Simulation summary

compound & symmetry & functional & result \\
\hline
YHBr2 & P63/mmc & G0W0@r2SCAN, before the exciton & calculated E$_g$ (G0W0, no excitonic correction) 5.58 eV \\
Ca2Bi2TeCl5 & P-3m1 & r2SCAN+rVV10 & formation enthalpy -1.86 eV/atom \\